Computed values

Formula	Space group	Theory	Result	lab value
orthorhombic NbO(AsO4)	Pnma	r²SCAN	V/N 15.8 Å³/atom	-
orthorhombic Sr2MgAs2	Ibam	r2SCAN+rVV10	bulk-to-shear modulus ratio 1.98; longitudinal wave velocity 4.32 km/s; transverse elastic wave velocity vt 2.37 km/s; mean sound speed 2.65 km/s; Debye temperature 259 K; minimal lattice thermal conductivity (k_min) 0.55 W/m-K	-
Ba2Ir3AuSn4	P-4m2	r²SCAN	energy width ΔE of the hyperbolic window 0.00 eV; mean imaginary part of the interband dielectric function from 800 to 2500 nm 37	-
tetragonal WO2I2	P4/mmm	r2SCAN+rVV10	DOS(EF) 0.17 per eV per atom	-
monoclinic Li4GdOsO6	C2	r²SCAN	E_f -2.19 eV atom⁻¹	-
tetragonal Ba4LaO5	I4	r²SCAN	bulk modulus B0 75 GPa	-
rhombohedral Y4Mg	R-3m	r²SCAN	absorption cross section per unit volume of a small sphere in water from 400 to 700 nm 21 μm²/μm³; absorption cross section per unit volume of a small sphere in water from 700 to 1350 nm 5.6 μm²/μm³	-
tetragonal RbBiF6	P4_2/mcm	r²SCAN	r2SCAN band gap before spin-orbit correction 4.00 eV	-
rhombohedral As2Te3	-	GW (G0W0 from HSE06)	theoretical energy gap 0.40 eV	As2Te3 (amorphous): optical gap = 0.83 eV (298 K, from (αħω)^1/2 extrapolation)
dorallcharite (TlFe3(SO4)2(OH)6)	-	r2SCAN+U	magnetic moment 0.19 μB per atom	-
rhombohedral LaMgPd4Sn2	R-3m	r²SCAN	La 5d PDOS per atom integrated over occupied states 2.0; EF-referenced center of mass of the occupied La 5d partial DOS -2.12 eV; La 4f PDOS per atom integrated over occupied states 0.2; EF-referenced center of mass of the occupied La 4f partial DOS -1.92 eV; Pd 4d PDOS per atom integrated over occupied states 9.4; EF-referenced center of mass of the occupied Pd 4d partial DOS -3.28 eV	-
rhombohedral CaLa2Co9	R-3m	r²SCAN	E_f 0.08 eV atom⁻¹	-
tetragonal FrRb4Au5	P4/mmm	r2SCAN shifted to the HSE06 gap	RI (long-wavelength limit) 2.52; optical permittivity ε_opt 6.34; n at 589 nm 3.17; birefringence in the long-wavelength limit 0.035; birefringence (λ = 589 nm) 0.148; direct absorption onset at α = 1 μm⁻¹ 1.84 eV	-
monoclinic C21H15F2NO	P2_1	r2SCAN+rVV10	energy spacing of the two uppermost valence bands 0.00 eV	-
tetragonal HfTi2Ni	P4/mmm	r²SCAN	mean Bader atomic volume of hafnium 21.8 Å³; mean Bader atomic volume of titanium 12.6 Å³; mean Bader atomic volume of nickel 18.3 Å³	-
hexagonal ScPdIn	P-62m	r²SCAN	Sc 3d PDOS per atom integrated over occupied states 1.7; EF-referenced center of mass of the occupied Sc 3d partial DOS -1.90 eV; Pd 4d PDOS per atom integrated over occupied states 9.3; EF-referenced center of mass of the occupied Pd 4d partial DOS -3.38 eV; In 5s PDOS per atom integrated over occupied states 1.2; EF-referenced center of mass of the occupied In 5s partial DOS -5.90 eV	-
orthorhombic C4H6CuO5	Pmn2_1	r2SCAN+rVV10	fully spin-polarised energy range at the top of the valence band 0.05 eV; spin splitting between the conduction band edges 2.45 eV	-
orthorhombic TiNbIrPt	Pmmm	r²SCAN	CIELAB lightness L* 81; CIELAB red-green coordinate a* -1; b* value 2; metric chroma C*ab 2	-
tetragonal ScNb2Ni9	P4/mmm	r²SCAN	elastic shear modulus 63.1 GPa; E-modulus 171 GPa; lateral contraction ratio ν 0.36; mass per unit volume 8.62 g/cm^3; bulk modulus −V(∂P/∂V) 201 GPa; universal anisotropic index 0.06	-
monoclinic Sr2NiSb2	C2/m	r2SCAN+rVV10	Drude plasma frequency 2.25 eV; square root of the mean-square Fermi velocity 3.34 ×10⁵ m/s; bulk resistivity × electron mean free path 36.1 ×10⁻¹⁶ Ω m²; minimum plasma energy ħω_p 0.93 eV; maximum plasma energy ħω_p 3.36 eV; ρλ product along the best axis 19.1 ×10⁻¹⁶ Ω m²	-
tetragonal NaAg2AsS4	I-42m	r²SCAN	dE_g/dP 31.5 meV/GPa; theoretical slope of Eg versus the natural logarithm of volume -1.31 eV; theoretical hydrostatic deformation potential of the lowest direct gap (dE/d ln V) -1.23 eV; bulk modulus −V(∂P/∂V) 41.4 GPa	-
trigonal Ta2CTe2	P-3m1	r2SCAN+rVV10	Ta 5d PDOS per atom integrated over occupied states 3.9; EF-referenced center of mass of the occupied Ta 5d partial DOS -3.71 eV; C 2p PDOS per atom integrated over occupied states 3.3; EF-referenced center of mass of the occupied C 2p partial DOS -4.91 eV; Te 5s PDOS per atom integrated over occupied states 1.8; EF-referenced center of mass of the occupied Te 5s partial DOS -11.64 eV	-
Mg2RhAl3	P63/mmc	r²SCAN	11 component of the elastic stiffness tensor in Voigt notation 162 GPa; 12 component of the elastic stiffness tensor in Voigt notation 62.8 GPa; 13 component of the elastic stiffness tensor in Voigt notation 63.3 GPa; 33 component of the elastic stiffness tensor in Voigt notation 193 GPa; 44 component of the elastic stiffness tensor in Voigt notation 57.4 GPa	-
orthorhombic GdY2PdPt2In3	Amm2	r²SCAN	Gd 5d PDOS at EF (states/eV/Gd atom) 0.88; Gd 4f PDOS at EF (states/eV/Gd atom) 0.049; Y 4d PDOS at EF (states/eV/Y atom) 0.90; Pd 4d PDOS at EF (states/eV/Pd atom) 0.20; Pt 5d PDOS at EF (states/eV/Pt atom) 0.19; In 5s PDOS at EF (states/eV/In atom) 0.031	-
monoclinic CsAg2BrCl2	P2_1/m	r2SCAN+rVV10 shifted to the HSE06 gap	direct absorption onset at α = 1 μm⁻¹ 3.39 eV; theoretical absorption edge offset above Eg 0.09 eV; direct absorption onset at α = 10 μm⁻¹ 4.23 eV; optical absorption coefficient for vertical transitions at a wavelength of 589 nm 0.00 per μm; ideal solar conversion efficiency of a 0.5 micron thick PV cell without phonon-assisted absorption 1.8 %	-
tetragonal Zn2InGa9	I4_1/amd	r²SCAN	real relative permittivity (n² − k²) at 633 nm -47; imaginary relative permittivity (2nk) at 633 nm 31	-
Pd3Bi4	C2/m	r²SCAN	DOS(EF) 0.38 per eV per atom	-
hexagonal Cu6GaSn	P-6m2	r²SCAN	λ_dip (reflectance) 610 nm; dip reflectance 39 %	-
cubic Ra2ScOsO6	Fm-3m	r²SCAN	electron effective mass for density of states calculations 1.3 m0; effective conduction band density of states (300 K) 3.6e+19 per cm³; energy of the next same-spin conduction band above the lowest conduction band 0.64 eV; effective hole mass 2.4 m0; density of states effective mass of holes 3.5 m0; Nv at 300 K 1.7e+20 per cm³	-
tetragonal CaPd2AsP	I4/mmm	r²SCAN	theoretical energy gap 0.00 eV	-
trigonal Bi3Mn4O12(NO3)	P312	r2SCAN+U+rVV10	spacing between the uppermost valence band and the next one of like spin 0.45 eV	-
Ca2NiRuO6	C2/m	r2SCAN+U	Drude plasma frequency 1.24 eV; square root of the mean-square Fermi velocity 1.11 ×10⁵ m/s; bulk resistivity × electron mean free path 39.7 ×10⁻¹⁶ Ω m²; minimum plasma energy ħω_p 1.11 eV; maximum plasma energy ħω_p 1.32 eV; ρλ product along the best axis 35.7 ×10⁻¹⁶ Ω m²	-